First-principles data

Calculations on perovskite SrTiO3 with 4 Ba for Sr and 4 Zr for Ti in 8 formula units (one quasi-random cell, stress-free, space group P1, pseudocubic axes a ≤ b ≤ c, single domain at 0 K and fixed strain) with r²SCAN+rVV10 with PBEsol's Born charges and ε∞ (remark: this method missed its lab check; the cell is polar, so this may be a frozen ferroelectric's response; omits the quantum motion that keeps real SrTiO3 non-polar) yield a relative permittivity εr in the a direction from the D–E chord between ±1 MV/cm of 63.3, an a-axis polarisation induced by a field of 1 MV/cm in the less polarisable sense of 5.09 μC/cm2, an ESD at 1 MV/cm along a (stiffer bias polarity) of 2.47 J/cm³, an electric-field-induced polarisation at 1 MV/cm along the softer of the ±a directions of 5.95 μC/cm2 and an energy storage density at 1 MV/cm along the a axis, in the softer sense of 3.06 J/cm³.
Calculations on Ca on Al's site next to Hf on Al's site in alpha-Al2O3 (space group R-3c) (charge +2, spin 1, about C1 symmetry, nucleus: Hf with 6 O at 2.00 to 2.08 Å, part of the defect, 5.36 Å from the atom with the most spin) with PBEsol on HSE06 geometries (remark: the isotropic part lacks core polarization) yield an isotropic hyperfine coupling constant of ¹⁷⁷Hf of -0.53 MHz and a ¹⁷⁷Hf anisotropic hyperfine parameter b (A∥ = a + 2b) of 0.03 MHz.